Calculated properties

An O atom (bonded to 2 Ga and 1 Zn at 1.83 to 1.96 Å) (the higher in coupling of 2 such) in amorphous gallium zinc oxide with an atomic Ga:Zn ratio of 2:1 (defect-free, melt-quenched sample 8) was studied in HSE06 on r2SCAN geometries (remark: such values missed their lab check; a learned potential made the glass), where its ¹⁷O NMR quadrupolar coupling parameter C_Q equals 5.72 MHz. An O atom (bonded to 1 In, 1 Ga and 1 Zn; 2.08 Å from the defect) at interstitial H (charge -1; as a hydroxyl; nearest metals In at 2.7 Å, Zn at 2.7 Å, Ga at 2.8 Å, Zn at 2.8 Å and Zn at 3.3 Å) in amorphous In-Ga-Zn oxide (In:Ga:Zn = 5:1:6) was studied in HSE06 on r2SCAN geometries (remark: such values missed their lab check; a learned potential made the glass; it may ionize in a larger cell; metals trap two of the electrons, and in HSE06 such forms are almost never as stable as charge +1), where its ¹⁷O NMR quadrupolar coupling parameter C_Q equals 4.51 MHz. Within HSE06 on r2SCAN geometries, an O atom (bonded to 4 In at 2.12 to 2.26 Å) in amorphous 3:1:1 indium-gallium-zinc oxide (defect-free, melt-quenched sample 7) (remark: such values missed their lab check; a learned potential made the glass) is found to have a ¹⁷O NMR quadrupolar coupling parameter C_Q of 2.94 MHz. Within LAK on r2SCAN geometries, an O atom (bonded to 1 In, 1 Ga and 2 Zn; 3.88 Å from the defect) at interstitial H (charge +1; as a hydroxyl; nearest metals In at 2.5 Å, Zn at 2.5 Å, Zn at 2.8 Å, In at 2.9 Å and In at 3.0 Å) in amorphous In-Ga-Zn oxide (In:Ga:Zn = 3:2:1) (remark: such values missed their lab check; a learned potential made the glass) is found to have a ¹⁷O NMR quadrupolar coupling parameter C_Q of -3.34 MHz. An O atom (bonded to 2 Ga and 1 Zn; 3.20 Å from the defect) at interstitial H (charge -1; as a hydroxyl; nearest metals Zn at 2.3 Å, Zn at 2.4 Å, Ga at 2.6 Å, Zn at 2.9 Å and Ga at 2.9 Å) in amorphous Ga-Zn oxide (Ga:Zn = 1:1) was studied in HSE06 on r2SCAN geometries (remark: such values missed their lab check; a learned potential made the glass; metals trap two of the electrons; includes a lasting rearrangement of the glass), where its ¹⁷O NMR quadrupolar coupling parameter C_Q equals 2.90 MHz. An O atom (bonded to 2 In and 2 Zn; 2.52 Å from the defect) at an O vacancy holding one H (charge +1; as H on metal; the missing O was bonded to 4 In; nearest metals In at 2.1 Å, In at 2.2 Å, In at 2.4 Å, In at 2.7 Å and Zn at 3.0 Å) in amorphous 2:1:3 indium-gallium-zinc oxide was studied in HSE06 on r2SCAN geometries (remark: such values missed their lab check; a learned potential made the glass), where its ¹⁷O NMR quadrupolar coupling parameter C_Q equals -1.81 MHz. Within LAK on r2SCAN geometries, an O atom (bonded to 1 In and 2 Ga; 3.23 Å from the defect) (the higher in coupling of 2 such) at an O vacancy (charge 0; the missing O was bonded to 3 Ga; nearest metals Ga at 1.5 Å, Ga at 1.6 Å, Ga at 2.6 Å, In at 3.1 Å and Ga at 3.4 Å) in amorphous indium gallium oxide with an atomic In:Ga ratio of 1:2 (remark: such values missed their lab check; a learned potential made the glass) is found to have a ¹⁷O NMR quadrupolar coupling parameter C_Q of 6.02 MHz. Within HSE06 on r2SCAN geometries, an O atom (bonded to 1 In and 2 Ga; 2.57 Å from the defect) at an O vacancy (charge +2; the missing O was bonded to 2 In, 1 Ga and 1 Zn; nearest metals Zn at 2.2 Å, In at 2.3 Å, In at 2.3 Å, Ga at 2.9 Å and Ga at 3.2 Å) in amorphous In-Ga-Zn oxide (In:Ga:Zn = 1:3:2) (remark: such values missed their lab check; a learned potential made the glass) is found to have a ¹⁷O NMR quadrupolar coupling parameter C_Q of 4.31 MHz. An O atom (bonded to 1 In and 4 Zn; 2.66 Å from the defect) at an O vacancy holding one H (charge -1; as H on metal; the missing O was bonded to 1 In and 3 Zn; nearest metals Zn at 1.9 Å, Zn at 2.1 Å, Zn at 2.1 Å, In at 2.2 Å and Zn at 3.1 Å) in amorphous indium zinc oxide with an atomic In:Zn ratio of 1:3 was studied in LAK on r2SCAN geometries (remark: such values missed their lab check; a learned potential made the glass; it may ionize in a larger cell; metals trap two of the electrons, and in HSE06 such forms are almost never as stable as charge +1), where its ¹⁷O NMR quadrupolar coupling parameter C_Q equals 1.36 MHz. Within r²SCAN, an O atom (bonded to 3 In and 1 Ga at 2.08 to 2.26 Å) in amorphous indium gallium oxide with an atomic In:Ga ratio of 1:1 (defect-free, melt-quenched sample 6) (remark: such values missed their lab check; a learned potential made the glass) is found to have a ¹⁷O NMR quadrupolar coupling parameter C_Q of -2.46 MHz and an EFG asymmetry parameter η of 0.59. An O atom (bonded to 1 In and 2 Ga; 3.02 Å from the defect) at interstitial H (charge +1; as a hydroxyl; nearest metals Zn at 2.5 Å, Ga at 2.6 Å, In at 2.6 Å, In at 2.7 Å and In at 2.7 Å) in amorphous 2:3:1 indium-gallium-zinc oxide was studied in r²SCAN (remark: such values missed their lab check; a learned potential made the glass), where its ¹⁷O NMR quadrupolar coupling parameter C_Q equals 5.99 MHz and its EFG asymmetry parameter η equals 0.11. Within LAK on r2SCAN geometries, an O atom (bonded to 4 In; 3.78 Å from the defect) at an O vacancy (charge 0; the missing O was bonded to 2 In and 2 Zn; nearest metals In at 1.9 Å, In at 1.9 Å, Zn at 2.2 Å, Zn at 2.3 Å and Ga at 3.4 Å) in amorphous InGaZnO4 (cooled at 3 K/ps) (remark: such values missed their lab check; a learned potential made the glass) is found to have a ¹⁷O NMR quadrupolar coupling parameter C_Q of 1.37 MHz. Within HSE06 on r2SCAN geometries, an O atom (bonded to 4 In; 2.84 Å from the defect) at two interstitial H from a split H2 (charge 0; as one H on metal and a hydroxyl; the metals nearest to either H are In at 1.7 Å, In at 2.7 Å, In at 2.8 Å, In at 2.9 Å and In at 3.2 Å) in amorphous In2O3 (remark: such values missed their lab check; a learned potential made the glass; includes a lasting rearrangement of the glass) is found to have a ¹⁷O NMR quadrupolar coupling parameter C_Q of -3.78 MHz. An O atom (bonded to 3 In; 3.59 Å from the defect) at an O vacancy (charge 0; the missing O was bonded to 2 In and 2 Zn; nearest metals In at 1.5 Å, Zn at 1.9 Å, Zn at 2.4 Å, In at 2.5 Å and Zn at 2.9 Å) in amorphous In-Zn oxide (In:Zn = 1:2) was studied in LAK on r2SCAN geometries (remark: such values missed their lab check; a learned potential made the glass; includes a lasting rearrangement of the glass), where its ¹⁷O NMR quadrupolar coupling parameter C_Q equals 4.27 MHz. An O atom (bonded to 2 Ga and 1 Zn at 1.85 to 2.00 Å) (the higher in coupling of 2 such) in amorphous gallium zinc oxide with an atomic Ga:Zn ratio of 5:1 (defect-free, melt-quenched sample 7) was studied in r²SCAN (remark: such values missed their lab check; a learned potential made the glass), where its ¹⁷O NMR quadrupolar coupling parameter C_Q equals 5.45 MHz and its EFG asymmetry parameter η equals 0.49. An O atom (bonded to 3 In and 1 Ga; 3.11 Å from the defect) at interstitial H (charge -1; as a hydroxyl; nearest metals In at 2.5 Å, In at 2.6 Å, In at 2.7 Å, In at 2.7 Å and In at 3.0 Å) in amorphous 10:1:1 indium-gallium-zinc oxide was studied in LAK on r2SCAN geometries (remark: such values missed their lab check; a learned potential made the glass; it may ionize in a larger cell; metals trap two of the electrons, and in HSE06 such forms are almost never as stable as charge +1; includes a lasting rearrangement of the glass), where its ¹⁷O NMR quadrupolar coupling parameter C_Q equals -2.21 MHz. An O atom (bonded to 2 In and 1 Ga; 3.03 Å from the defect) at an O vacancy (charge 0; the missing O was bonded to 3 In; nearest metals In at 1.6 Å, In at 2.2 Å, In at 2.6 Å, In at 2.8 Å and Ga at 3.0 Å) in amorphous indium gallium oxide with an atomic In:Ga ratio of 3:1 was studied in LAK on r2SCAN geometries (remark: such values missed their lab check; a learned potential made the glass), where its ¹⁷O NMR quadrupolar coupling parameter C_Q equals 4.32 MHz. An O atom (bonded to 2 In and 2 Zn at 1.96 to 2.22 Å) in amorphous indium zinc oxide with an atomic In:Zn ratio of 1:1 (defect-free, melt-quenched sample 5) was studied in HSE06 on r2SCAN geometries (remark: such values missed their lab check; a learned potential made the glass), where its ¹⁷O NMR quadrupolar coupling parameter C_Q equals 3.93 MHz. Within r²SCAN, an O atom (bonded to 2 Ga and 1 Zn; 2.94 Å from the defect) at interstitial H (charge +1; as a hydroxyl; nearest metals Ga at 2.3 Å, Ga at 2.6 Å, In at 2.7 Å, Zn at 3.0 Å and Ga at 3.2 Å) in amorphous 1:4:1 indium-gallium-zinc oxide (remark: such values missed their lab check; a learned potential made the glass) is found to have a ¹⁷O NMR quadrupolar coupling parameter C_Q of 6.25 MHz and an EFG asymmetry parameter η of 0.16. Within r²SCAN, an O atom (bonded to 2 In and 2 Zn; 3.02 Å from the defect) at interstitial H (charge -1; as H on metal; nearest metals In at 1.8 Å, Zn at 1.9 Å, In at 2.8 Å, Zn at 2.9 Å and In at 2.9 Å) in amorphous indium zinc oxide with an atomic In:Zn ratio of 5:1 (remark: such values missed their lab check; a learned potential made the glass; usually not the lowest form at this charge) is found to have a ¹⁷O NMR quadrupolar coupling parameter C_Q of -2.46 MHz and an EFG asymmetry parameter η of 0.65. Within HSE06 on r2SCAN geometries, an O atom (bonded to 3 In and 1 Zn; 3.18 Å from the defect) at an O vacancy holding one H (charge +1; as H on metal; the missing O was bonded to 1 In and 3 Zn; nearest metals Zn at 1.9 Å, Zn at 2.3 Å, Zn at 2.5 Å, In at 2.8 Å and Zn at 3.8 Å) in amorphous 2:1:2 indium-gallium-zinc oxide (remark: such values missed their lab check; a learned potential made the glass) is found to have a ¹⁷O NMR quadrupolar coupling parameter C_Q of 2.25 MHz. Within HSE06 on r2SCAN geometries, an O atom (bonded to 3 In and 1 Ga at 1.87 to 2.43 Å) in amorphous indium gallium oxide with an atomic In:Ga ratio of 2:1 (defect-free, melt-quenched sample 3) (remark: such values missed their lab check; a learned potential made the glass) is found to have a ¹⁷O NMR quadrupolar coupling parameter C_Q of 3.60 MHz. Within HSE06 on r2SCAN geometries, an O atom (bonded to 4 Zn at 1.91 to 2.08 Å) in amorphous gallium zinc oxide with an atomic Ga:Zn ratio of 1:5 (defect-free, melt-quenched sample 6) (remark: such values missed their lab check; a learned potential made the glass; the sign means little, as η is near 1) is found to have a ¹⁷O NMR quadrupolar coupling parameter C_Q of 2.42 MHz. Within HSE06 on r2SCAN geometries, an O atom (bonded to 3 Ga at 1.84 to 2.03 Å) in amorphous Ga2O3 (defect-free, melt-quenched sample 7) (remark: such values missed their lab check; a learned potential made the glass) is found to have a ¹⁷O NMR quadrupolar coupling parameter C_Q of 5.48 MHz.